Computed values

With LAK on r²SCAN geometries, we obtain for a Ga atom (bonded to 4 O at 1.81 to 1.91 Å) in amorphous ternary oxide containing indium and gallium in a mole ratio of 1 to 2 (defect-free, quenched sample 7) (remark: such values missed their lab check; a learned potential made the glass) a ⁷¹Ga quadrupolar coupling constant C_Q of 26.2 MHz. With r2SCAN meta-GGA, we obtain for a Si dangling bond (backed by three Si) near the interface of HfSiO4 on Si(001) (0.6 Å into the Si from interface 1, the upper (001) face of Si against HfSiO4, total charge +1, reaction: Si-H + H in a bond of the channel → bare Si + H2) (remark: one path at one site in one model; the H2 is bound to the site; the reactants have a lower arrangement; only H's modes are counted; the same calculation in HSE06 missed its lab check) a change in forward barrier height due to zero-point energy, for hydrogen of -0.072 eV, a ZPE correction to the forward barrier (D) of -0.051 eV, a zero-point contribution to the barrier of the back reaction with hydrogen of -0.047 eV, a zero-point vibrational energy correction to the reverse activation barrier, deuterium isotope of -0.033 eV, a ZPE correction to the reaction energy (H) of -0.025 eV and a ZPE correction to the reaction energy (D) of -0.018 eV. Calculations on a Ga atom (bonded to 5 O; to 6 O without the defect; 2.23 Å from the defect) at an O vacancy (charge +2; the missing O was bonded to 2 In and 2 Ga; nearest metals Ga at 2.2 Å, Ga at 2.3 Å, In at 2.3 Å, In at 2.4 Å and Ga at 3.6 Å) in amorphous ternary oxide containing indium and gallium in a mole ratio of 3 to 1 with HSE06 on r²SCAN geometries (remark: such values missed their lab check; a learned potential made the glass) yield a ⁷¹Ga quadrupolar coupling constant C_Q of 19.5 MHz. Calculations on Zr–O bond cleavage in the zirconium silicate cluster model Zr(OSiH₃)₂(OH)–OSiH₃ by HF with H₃O⁺ in aqueous solution (3 further explicit waters, etchant at 1 mol/L, its parts already together, a path on which the metal first binds the new group) with LC-ωPBE-D3(BJ)/SMD//B3LYP-D4 (remark: this method missed its lab check; the change with temperature is unreliable; the metal has fewer neighbors than in many solids, so may react far more easily than its film; the metal may hold too few waters; ωB97M-V's barriers on metals are below measured ones; forms with a further bridge, which can be much lower, were left out) yield a log10(k_Eyring/s⁻¹) per bond at 80 °C with 1 mol/L pre-associated etchant of 7.6. Calculations on the step along [1-210] (that of faces tilted towards (10-10)) on the (10-11) surface of Co (P63/mmc) (unreconstructed, terrace ending in a close pair of planes, one layer high, from the vicinal (30-32) surface with terraces 12.5 Å wide, lowest-energy edge termination in PBEsol, whose least coordinated atom is Co with 8 neighbours, mean over the Co atoms with 8 neighbours within 2.92 Å) with DFT (PBEsol) yield an atomic shift from the bulk-truncated position perpendicular to the vicinal plane (positive toward the vacuum) of -0.07 angstrom, an average bond length change relative to bulk of -1.1 %, a mean energy of the filled d states (EF set to zero) of -2.02 eV and a local magnetic moment of 1.76 μB. With r²SCAN+rVV10//rev-vdW-DF2, we obtain for the reaction IrF* + H* → Ir* + HF* on Ir(100) (remark: the same calculation in rev-vdW-DF2 missed its lab check; the saddle is only one stage's, and another may be higher; DFT didn't follow the whole path; the top lies below the separated reactants or products) a reaction barrier referenced to the separately adsorbed reactants of 1.57 eV. With BEEF-vdW on rescaled rev-vdW-DF2 geometries, we obtain for atomic H on the Si-terminated C49-TiSi2(021) surface (axes a < c < b, 1.2 H atoms/nm², most stable site) (remark: the same calculation in rev-vdW-DF2 missed its lab check on pure metals; the real surface would probably be partly covered by its own adatoms) an adsorption energy of H relative to ½ H₂(g) (negative = exothermic) of -0.26 eV. Calculations on the reaction Rh(cod)(Cp)* → Rh(Cp)* + cod* on Rh(111) precovered with 7.6 CO per nm² (1.57 nm² cell, cod: 1,5-cyclooctadiene) with optB88-vdW//rev-vdW-DF2 (remark: the same calculation in rev-vdW-DF2 missed its lab check on clean surfaces' barriers; the barrier may be too high, as the path starts above the reactants' lowest state; DFT didn't follow the whole path) yield an activation energy from the adsorbed reactant of 2.11 eV. Calculations on a surface Cu atom (bonded to 9 Cu, and to C of the adsorbate; 0.1 Å above the adsorbate-free surface's top heavy atom; one of 3 alike) beside the adsorbed product of the step CoCp(CO)2 → Co(C5H5)(CO)* + CO* on bare Cu(111) (coverage 1.14 per nm²) with PBEsol ΔSCF on r²SCAN+rVV10 geometries (remark: its lab check passed, but had no case like this; not fully relaxed in its magnetic state; the product may have lower forms) yield a Cu 2p3/2 core-level binding energy relative to EF (calibrated against one experimental peak) of 933.03 eV and an EB(Cu 2p3/2) − EB(substrate Cu 2p3/2) of 0.21 eV. Calculations on the gas-phase protonolysis Nb(N(CH₃)₂)5 + CH₃OH → Nb(N(CH₃)₂)4(CH₃O) + HN(CH₃)₂ with PW6B95-D3(BJ)//ωB97X-D3(BJ) (remark: the same calculation in ωB97M-V missed its lab check on transition metals' reaction enthalpies) yield a ΔH_rxn at 298 K of -49.9 kJ mol⁻¹. Calculations on HCHO* → HCO* + H* on EtCp-precovered Ru(0001) (1.9 EtCp/nm²) (1.59 nm² cell) with rev-vdW-DF2 (remark: this method missed its lab check on clean surfaces' barriers; any barrier to entering the layer is left out) yield a transition-state energy relative to the gas-phase reactant of -1.29 eV. Calculations on the aqueous reaction Zn(OH)(H₂O)₂-OIn(OH)₂(H₂O) + HF (Zn-O scission, cluster model of In, Ga, Zn or Sn oxide, e.g. IGZO, ITO) (3 further explicit waters, etchant at 1 mol/L, a path on which the metal first binds the new group) with B3LYP-D4/C-PCM (remark: this method missed its lab check; the metal has fewer neighbors than in many solids, so may react far more easily than its film; the metal may hold too few waters; ωB97M-V's barriers on metals are below measured ones; forms with a further bridge, which can be much lower, were left out) yield a G(top) − G(bottom) at 25 °C for the two points that set the ωB97M-V barrier of 43.6 kJ mol⁻¹. Calculations on SiH2I adsorbed on Co/Si-terminated CoSi(100) precovered with 20.5 Co per nm² (1.17 nm² cell) with rev-vdW-DF2 (remark: this method missed its lab check on clean surfaces; an adsorbed state may be short-lived) yield a formation energy referenced to gas-phase SiH₄, HI and H₂ of -3.19 eV and an adsorption energy difference from the bare surface (positive if weaker) of -0.46 eV. With r2SCAN meta-GGA, we obtain for an In atom (bonded to 4 O; to 5 O without the defect; 2.34 Å from the defect) at an O vacancy (charge +2; the missing O was bonded to 3 In; nearest metals In at 2.3 Å, In at 2.3 Å, In at 2.4 Å, Zn at 3.1 Å and In at 3.6 Å) in amorphous ternary oxide containing indium and zinc in a mole ratio of 2 to 1 (remark: such values missed their lab check, which had only other elements; a learned potential made the glass) a ¹¹⁵In nuclear quadrupole coupling constant (C_Q) of 236 MHz and an asymmetry parameter η of the electric field gradient tensor of 0.54. Calculations on an O atom (bonded to 1 In and 3 Zn at 1.90 to 2.11 Å) in amorphous ternary oxide containing indium and zinc in a mole ratio of 1 to 2 (defect-free, quenched sample 3) with r²SCAN with semicore states (remark: such values missed their lab check; a learned potential made the glass; the sign means little, as η is near 1) yield an oxygen-17 quadrupolar coupling C_Q of -2.55 MHz. Calculations on the reaction O-H* + TaF5 → O-TaF4* + HF (first ligand exchange) on hydroxylated α-phase Al₂O₃(0001) at 15.3 bridging OH per nm² (1.37 nm² cell) with r²SCAN+rVV10 yield a computed energy gap of the unreacted thin slab including surface states of 4.98 eV, a computed electronic gap of the thin slab model with its surface states in the TS structure of 4.58 eV and a computed band gap of the thin slab after the reaction step (surface states included, any gas-phase product removed) of 5.07 eV. Calculations on a single interstitial P atom in a-TaC (relaxed from the largest voids, mean over sites) with r2SCAN meta-GGA (remark: a learned potential made the glass) yield an electrons lost by P at its resting site (Bader analysis) of -0.36 e, a volume enclosed by the zero-flux surfaces around P at its equilibrium site of 15.6 Å^3, a magnetic moment of P at rest of 0 μB and an equilibrium distance between P and the closest atom of 2.11 angstrom. Calculations on the aqueous cleavage of the Hf-O bond of Hf(OH)3-OZr(OH)3 (a cluster model of doped or mixed HfO2) by water (3 further explicit waters, in pure water, hydrolysis) with ωB97M-V/C-PCM//B3LYP-D4 (remark: this method missed its lab check; includes the metal's uptake of water; the metal may hold too few waters; forms with a further bridge, which can be much lower, were left out) yield a Gibbs free energy of the reactant complex relative to the separated reactants at 25 °C of -145.1 kJ mol⁻¹, an activation free energy ΔG‡ for breaking the Hf-O bond at 25 °C (referenced to infinitely separated reactants) of -87.1 kJ mol⁻¹ and a ΔG(separated reactants → product complex) at 25 °C of -102.2 kJ mol⁻¹. With DFT-LDA, we obtain for wurtzite GaN with Ca on 4.17% of the cation sites and Sn on 4.17% of the cation sites (stress-free, one quasi-random Ga44Ca2Sn2N48 cell, lowest unconstrained path found for polarization reversal in 48 formula units) (remark: not checked against measurements) a switching barrier Eb of 109.3 meV per formula unit. Calculations on the transition state of the gas-phase reaction Ru(C2H5)Cp(CO)2 + SiH3NHSiH3 → Ru(N(SiH3)2)Cp(CO)2 + C2H6 (singlet path, step 1 of 2; second reactant: a molecular model of an imide bridge; surface modeled: silicon nitride) with ωB97X-D3(BJ) yield an imag. freq. (abs. value) of 786 1/cm, a ruthenium–hydrogen interatomic distance for the additional bond joining the reactants of 1.96 angstrom, a Mayer bond order of the extra ruthenium–hydrogen bond connecting the two reactant fragments of 0.17 and a sum of Hirshfeld charges on the atoms of the first reactant of 0.60 e. With PW6B95-D3(BJ)//ωB97X-D3(BJ), we obtain for an intermediate of the gas-phase ligand exchange Ta(CH3)Cl4 + Al(CH3)3 → Ta(CH3)2Cl3 + Al(CH3)2Cl (singlet, with both the old and the new bonds) (remark: not checked against measurements) an enthalpy relative to the separated reactants at 298 K of -61.4 kJ mol⁻¹. Calculations on W on Ga's site with added H near the interface of amorphous SiO2 on β-Ga2O3(-201) (2.6 Å into the β-Ga2O3 from interface 1) with TASK (remark: one site in one model; includes a wider rearrangement of the stack; its depth differs with its charge; not checked against measurements) yield an E(+2/+1) − EV(β-Ga₂O₃) of 2.47 eV and an E(+1/0) − EV(β-Ga₂O₃) of 3.35 eV. Calculations on an Auᵢ center in wurtzite AlN (P6₃mc, #186) (charge +1, no free-carrier scattering, 1e20 defects/cm³, averaged over directions) with HSE06 (partly with r²SCAN force constants) + T-matrix and Boltzmann transport (remark: the same calculation in r2SCAN missed its lab check on dopants that give free carriers; the defect's scattering is probably a little low; rough, as an atom is too loosely held to be harmonic) yield a κL (300 K, massless defect, IFC perturbation only) of 126 W m-1 K-1. Calculations on volume diffusion of tin in molybdenum with DFT (PBEsol) (remark: the same calculation in r2SCAN missed its lab check) yield an Em of the Sn–vacancy complex on Mo sites of 1.65 eV. Calculations on the band of the antisymmetric C-H stretch of CH3 bonded to N (the lower in wavenumber of 2 such; 2 modes per cell) at the reacting site before the step O-H* + (O)2Hf(C5H5)(NMe2)* → (O)3Hf(C5H5)* + HNMe2 (earlier: HfCp(NMe2)3 binds at O-H and loses NMe2 as HNMe2, then the grafted group loses NMe2 as HNMe2 to another O-H) on amorphous SiO₂ surface carrying 4.1 × 10¹⁴ OH/cm² (1.5 nm² cell) with r²SCAN+rVV10 (remark: such values missed their lab check in r2SCAN+rVV10; one small patch, and a learned potential made the glass) yield an intensity-weighted band center in the harmonic approximation of 3010 1/cm, an anharmonic wavenumber ν̃_anh (Morse approximation) of 2879 1/cm and an ω_harm (D in place of H) of 2227 1/cm. With ωB97X-D3(BJ), we obtain for the saddle point for the gas-phase W(OH)₃Cl₂ + H₂O → W(OH)₄Cl + HCl protonolysis reaction (doublet path) (remark: a structure keeps a stray imaginary mode) an imag. freq. (abs. value) of 711 1/cm, a sum of Hirshfeld charges on the atoms of the first reactant of -0.06 e and an α minus β electron population on the first reactant's atoms of 0.96. Calculations on an In atom (bonded to 6 O; 3.51 Å from the defect) at interstitial H (charge -1; as H on metal; nearest metals In at 1.8 Å, In at 2.7 Å, Zn at 2.9 Å, In at 2.9 Å and Zn at 3.5 Å) in amorphous ternary oxide containing indium and zinc in a mole ratio of 1 to 1 with LAK on r²SCAN geometries (remark: such values missed their lab check, which had only other elements; a learned potential made the glass; the structure isn't a minimum in HSE06; usually not the lowest form at this charge) yield a ¹¹⁵In nuclear quadrupole coupling constant (C_Q) of 91 MHz. With r2SCAN meta-GGA, we obtain for titanium oxide (TiO₂) (P4₂/mnm, #136) (rutile-type structure, in tension along [110], other stresses relaxed) (remark: past the first instability in r2SCAN) a lowest vibrational frequency of a small supercell strained 1% in tension (rigid translations removed, imaginary shown as negative) of -2.94 THz, a lowest vibrational frequency of a small supercell strained 2.5% in tension (rigid translations removed, imaginary shown as negative) of -5.12 THz, a lowest vibrational frequency of a small supercell strained 5% in tension (rigid translations removed, imaginary shown as negative) of -7.08 THz, a lowest vibrational frequency of a small supercell strained 7.5% in tension (rigid translations removed, imaginary shown as negative) of -8.41 THz and a lowest vibrational frequency of a small supercell strained 12.5% in tension (rigid translations removed, imaginary shown as negative) of -9.60 THz. With PBEsol on HSE06 geometries, we obtain for Rh on Ga's site in InGaZnO4 (P2/m) (Ga and Zn ordered in rows, charge -1, spin 1/2, about Cs symmetry, nucleus: Ga with 5 O at 1.92 to 1.98 Å, 3.1 Å from the atom with the most spin) (remark: the isotropic part lacks core polarization) a gallium-69 contact hyperfine constant of -20.6 MHz and an anisotropic part (A∥ − a_iso)/2 of the ⁶⁹Ga hyperfine interaction of 0.42 MHz. Calculations on a 4-atom Co cluster on bare RuAl(110) (lowest heaped or upright form) with DFT (PBEsol) yield a min. d(Co–Co), intracluster of 2.17 angstrom, a min. distance to a surface ruthenium atom of 2.33 angstrom, a net Bader charge of the cluster of -0.63 e, a net Hirshfeld spin moment of the cluster of 6.6 μB and an adhesion energy relative to the free cluster frozen in its supported geometry (positive = bound) of 9.32 eV. Calculations on Al-substituted m-phase Hf₀.₂₅Zr₀.₇₅O₂ (P21/c) with an Al cation fraction of 6.25% and a compensating O-vacancy fraction of 1.56% (stress-free, one quasi-random Zr23Hf7Al2O63 cell) with r2SCAN meta-GGA (remark: not checked against measurements) yield a shortest pseudocubic lattice parameter of 5.142 angstrom, a second-longest pseudocubic lattice parameter of 5.169 angstrom and a longest pseudocubic lattice parameter of 5.326 angstrom. Calculations on CH₃O_ads → HCHO_ads + H_ads on silicon-terminated Mo₅Si₃(110) with r²SCAN+rVV10//rev-vdW-DF2 (remark: not checked against measurements) yield a surface reaction energy ΔE, each adsorbate in its own cell of -0.07 eV.